amorphous WO3 with 4.1 OH per nm² (a model of tungsten's native oxide), carrying the product of O-H* + RuCp2 → O-Ru(C5H5)* + CpH, H2 adsorbed, 1.46 nm² cell / rev-vdW-DF2//r2SCAN+rVV10 (remark: not checked against measurements; one patch of a glass that a learned potential made; the precursor's own reaction is doubtful) / molecular adsorption energy (negative if bound) -0.08 eV
clean (0001) facet of Ru, reaction [C2H3O2]* + Ru(cymene)(chd) → [C2H3O2]Ru(cymene)* + chd (Ru(cymene)(chd) = (1,3-cyclohexadiene)(p-cymene)ruthenium) at a full inhibitor layer of acetic acid (bound by AcOH → C2H3O2* + ½ H2; 7.6 per nm²), 1.57 nm² cell, gas at 10 Pa / transition-state theory on optB88-vdW//r2SCAN+rVV10 (remark: not checked against measurements; from a constrained structure, not a true saddle; the constraint may raise the top; with estimated vibrations) / log10 of the reaction probability per collision (250 °C) -27.8
amorphous Al₂O₃ with 7.2 OH/nm², reaction O-H* + SiHCl3 → O-SiHCl2* + HCl, 1.11 nm² cell, gas at 10 Pa / transition-state theory on HSE06-D3(BJ)//r2SCAN+rVV10 (remark: r2SCAN+rVV10 missed its lab check on sticking probabilities; a lower path may exist; an adduct forms first, over the path's highest saddle; includes a surface proton's move; one patch of a glass that a learned potential made; other bonds change too; the slab has a lower form) / log10 of the net rate per site in s⁻¹, ignoring competing reactions (150 °C) 4.1 / log10 of the net rate per site in s⁻¹, ignoring competing reactions (250 °C) 3.5 / log10 of the net rate per site in s⁻¹, ignoring competing reactions (350 °C) 3.0 / log10 of the net rate per site in s⁻¹, ignoring competing reactions (450 °C) 2.6
methyl-functionalized amorphous SiO₂ (model of SiOCH) with 2.8 Si-CH₃/nm² and 1.4 OH/nm², reaction O-H* + Mn(iPr-amd)2 → O-Mn(iPr-amd)* + HiPr-amd (Mn(iPr-amd)2 = bis(N,N'-diisopropylacetamidinato)manganese) at a full inhibitor layer of (dimethylamino)trimethylsilane (bound by SiMe3(NMe2) + H* → SiC3H9* + C2H7N; 0.7 per nm²), 1.45 nm² cell / rev-vdW-DF2//r2SCAN+rVV10 (remark: not checked against measurements; one patch of a glass that a learned potential made; the slab may have a lower form) / reaction energy (from the separated reactants to the adsorbed products) -1.31 eV / reaction energy (from the separated reactants to the separated products) 0.26 eV
clean (0001) facet of Co, reaction Ru(EtCp)2 → C14H17Ru* + H* (by C-H scission; Ru(EtCp)2 = bis(ethylcyclopentadienyl)ruthenium) at a full inhibitor layer of butanal (bound by butanal → C4H7O* + ½ H2; 6.1 per nm²), less one molecule per cell,, 1.47 nm² cell / r2SCAN+rVV10 (remark: not checked against measurements; the reference layer relaxed to a lower form) / activation barrier (from the adsorbed state) 1.51 eV
clean TiN(100), reaction ZrCp(NMe2)3 → Zr(C5H5)(NMe2)2* + NMe2* (ZrCp(NMe2)3 = (cyclopentadienyl)tris(dimethylamido)zirconium) at a full inhibitor layer of butanethiol (bound by BuSH → C4H9S* + ½ H2; 5.6 per nm²), less one molecule per cell,, 1.78 nm² cell, gas at 10 Pa / transition-state theory on r2SCAN+rVV10 (remark: not checked against measurements; from a constrained structure, not a true saddle; its electronic state is in doubt; the inhibitors move aside, over an unknown barrier; the reference layer relaxed to a lower form; with estimated vibrations) / log10 of the prefactor of the reaction from the adsorbed state in s⁻¹ (250 °C) 8.1 / log10 of the rate constant of the reaction from the adsorbed state in s⁻¹ (250 °C) -44.0
amorphous HfO₂ with 6.7 OH/nm², reaction O-H* + MoO2Cl2 → O-MoO2Cl* + HCl at a full inhibitor layer of bis(dimethylamino)dimethylsilane (bound by SiMe2(NMe2)2 + H* → SiC4H12N* + C2H7N; 1.7 per nm²), 1.19 nm² cell / HSE06-D3(BJ)//r2SCAN+rVV10 (remark: not checked against measurements; one patch of a glass that a learned potential made) / reaction energy (from the separated reactants to the separated products) -0.96 eV
clean (111) facet of Cu, reaction C4H7O2* → C3H7* + CO2 at a full inhibitor layer of butanoic acid (bound by nPrCOOH → C4H7O2* + ½ H2; 6.1 per nm²), 1.48 nm² cell / transition-state theory on r2SCAN+rVV10 (remark: this method missed its lab check on layers' densities and losses; faster ways of decomposing weren't searched; with estimated vibrations) / log10 of the net rate per site in s⁻¹, ignoring competing reactions (150 °C) -19.6 / log10 of the net rate per site in s⁻¹, ignoring competing reactions (250 °C) -13.3 / log10 of the net rate per site in s⁻¹, ignoring competing reactions (350 °C) -9.1 / log10 of the net rate per site in s⁻¹, ignoring competing reactions (450 °C) -6.0
disordered RuO₂ on Ru(0001) with an OH density of 3.8 nm⁻² (ruthenium native-oxide model), tetrakis(dimethylamido)hafnium adsorbed on a full inhibitor layer of pyridine (bound by pyridine → pyridine*; 1.9 per nm²), less one molecule per cell,, 1.57 nm² cell / transition-state theory on r2SCAN+rVV10 (remark: not checked against measurements; one patch of a glass that a learned potential made; with estimated vibrations) / Arrhenius activation energy of molecular desorption (250 °C) 1.94 eV / log10 of the prefactor of molecular desorption in s⁻¹ (250 °C) 22.2 / log10 of the rate constant of molecular desorption in s⁻¹ (150 °C) -0.9 / log10 of the rate constant of molecular desorption in s⁻¹ (250 °C) 3.5 / log10 of the rate constant of molecular desorption in s⁻¹ (350 °C) 6.5
Cu₂O(100) with 5.6 bridging OH per nm² (a model of copper's native oxide), carrying the product of O-H* + MoOF₄ → O-MoOF₃* + HF, reaction MoOF3* + H2 → MoHOF2* + HF, 1.43 nm² cell, gas at 10 Pa / transition-state theory on r2SCAN+rVV10 (remark: not checked against measurements; the precursor's own reaction is doubtful) / log10 of the net rate per site in s⁻¹, ignoring competing reactions (150 °C) -11.8 / log10 of the net rate per site in s⁻¹, ignoring competing reactions (250 °C) -8.5 / log10 of the net rate per site in s⁻¹, ignoring competing reactions (350 °C) -6.4 / log10 of the net rate per site in s⁻¹, ignoring competing reactions (450 °C) -5.0
bare Si(100), with buckled dimers (p(2×2)) versus amorphous Si3N4 with 4.3 NH2 and 4.3 NH per nm², initial uptake of SiCl4 with no inhibitor, precursor at 10 Pa / transition-state theory on optB88-vdW//r2SCAN+rVV10 (no better than guessing on published processes) (remark: r2SCAN+rVV10 missed its lab check on sticking probabilities; first steps on ideal surfaces, not a film's selectivity; one patch of a glass that a learned potential made; the slab has a lower form; this approach missed its lab check on selectivity; uptake on Si3N4 may be too low; uptake on bare Si may be too low) / log10 of the uptake rate on bare Si over that on Si3N4 (400 °C) -0.2 / log10 of the uptake rate on bare Si over that on Si3N4 (500 °C) -0.2 / log10 of the uptake rate on bare Si over that on Si3N4 (600 °C) -0.8
bare Mo(110), reaction MoCl5 → MoCl4* + Cl* at a full inhibitor layer of pinacolborane (bound by HBpin → BC6H12O2* + ½ H2; 2.6 per nm²), 1.54 nm² cell / optB88-vdW//r2SCAN+rVV10 (remark: not checked against measurements; other bonds change too) / reaction energy (from the separated reactants to the adsorbed products) -3.78 eV
clean (110) facet of W, reaction [C4H9S]* + SiH(NMe2)3 → NMe2* + [C4H9S]SiH(NMe2)2 (SiH(NMe2)3 = tris(dimethylamino)silane) at a full inhibitor layer of butanethiol (bound by BuSH → C4H9S* + ½ H2; 6.1 per nm²), less one molecule per cell,, 1.48 nm² cell / optB88-vdW//r2SCAN+rVV10 (remark: not checked against measurements; from a constrained structure, not a true saddle; the reference layer relaxed to a lower form) / transition-state energy (relative to the separated reactants) 3.97 eV / activation barrier (from the adsorbed state) 4.73 eV
hydroxylated (0001) surface of wurtzite ZnO with 5.6 bridging OH groups per nm², tetrakis(dimethylamido)hafnium adsorbed on a full inhibitor layer of butanethiol (bound by BuSH + OH* → C4H9S* + H2O; 5.5 per nm²), less one molecule per cell,, 1.44 nm² cell / rev-vdW-DF2//r2SCAN+rVV10 (remark: not checked against measurements; the polar slab has an unscreened field) / molecular adsorption energy (negative if bound) -0.47 eV
a-Si₃N₄ slab terminated by NH₂ (4.3 nm⁻²) and NH (4.3 nm⁻²), reaction N-[C6H12BO2]* + Hf(NMe2)4 → N-Hf(NMe2)3* + [C6H12BO2]NMe2 (Hf(NMe2)4 = tetrakis(dimethylamido)hafnium) at a full inhibitor layer of pinacolborane (bound by HBpin + H* → BC6H12O2* + H2; 1.7 per nm²), 1.16 nm² cell, gas at 10 Pa / transition-state theory on r2SCAN+rVV10 (remark: not checked against measurements; its edge-sharing tetrahedra may be unusually reactive; one patch of a glass that a learned potential made; the slab has a lower form; with estimated vibrations) / log10 of the prefactor of the reaction from the adsorbed state in s⁻¹ (250 °C) 7.0 / log10 of the rate constant of the reaction from the adsorbed state in s⁻¹ (250 °C) -12.9
amorphous MoO3 with 4.1 OH per nm² (a model of molybdenum's native oxide), reaction O-H* + MoCl5 → O-MoCl4* + HCl at a full inhibitor layer of bis(dimethylamino)dimethylsilane (bound by SiMe2(NMe2)2 + H* → SiC4H12N* + C2H7N; 2.0 per nm²), 1.46 nm² cell / r2SCAN+rVV10 (remark: not checked against measurements; one patch of a glass that a learned potential made) / reaction energy (from the separated reactants to the adsorbed products) -0.61 eV / reaction energy (from the separated reactants to the separated products) -0.29 eV